Calculated properties

Q: What does DFT-PBE give for SnGe<sub>3</sub>S<sub>4</sub> (space group Cmmm)?
A: The cell volume per atom is 21.3 Å^3/atom.

Q: What does EAM (force field) give for B2 AlNi (space group Pm-3m) (+3% biaxial strain in the (111) plane)?
A: The frequency of the lowest Γ-point optical mode (negative values denote imaginary frequencies) is 284.4 cm-1.

Q: What does DFT-PBEsol give for Sr<sub>3</sub>ZrTi<sub>2</sub>O<sub>9</sub> (space group P-3m1) ((11-20) biaxial strain, ε = -1.5%)?
A: The hole effective mass m<sub>h</sub>* harmonically averaged over directions is 1.187 m0, the energy relative to the unstrained structure is 6.542 meV atom⁻¹ and the average in-plane stress (tensile positive) is -5.442 GPa.

Task: estimate the HSE06@PBE result for an ultrathin sheet of HfSSe (biaxially strained in plane by -1%).
Answer: electron affinity (EA) 4.71 eV

Q: What does MACE-MPA-0 (machine-learned potential) give for RuIr2NbO8 (space group Cmm2) (+1.6% uniaxial strain along [001])?
A: The energy relative to the unstrained structure is 1.691 meV atom⁻¹ and the longitudinal stress in uniaxial tension (+) or compression (−) is 3.108 GPa.

Task: estimate the DFT-PBE result for a sheet of PbSe.
Answer: hole effective mass m<sub>h</sub>* harmonically averaged over directions 0.132 m0

Q: What does LAK give for PdNi<sub>4</sub> (space group R-3m) (NSP calculation)?
A: The mean density of states in a window of roughly ±0.2 eV centred on E<sub>F</sub> is 2.424 states/eV per atom.

Q: What does DFT-PBEsol give for NiPd (space group C2/m)?
A: The net magnetization is 0.54 μ_B/atom.

Task: estimate the PBE+rVV10L+U result for SbTiO<sub>3</sub> (space group P4mm).
Answer: net magnetization 0.18 μ_B/atom

Task: estimate the revPBE+D3(BJ) result for Li2BrCl (space group Imma) (remark: doubtful: it includes the strain energy of another functional's geometry).
Answer: formation enthalpy -1.90 eV/atom

Q: What does DFT-PBEsol give for Lu<sub>3</sub>TaO<sub>7</sub> (space group C222<sub>1</sub>)?
A: The calculated E<sub>gap</sub> is 3.26 eV.

Q: What does DFT-PBE give for Hg<sub>2</sub>ZnTe<sub>3</sub> (space group C2) (under uniaxial strain of +1% in the [100] direction)?
A: The frequency of the lowest Γ-point optical mode (negative values denote imaginary frequencies) is 22.51 cm-1.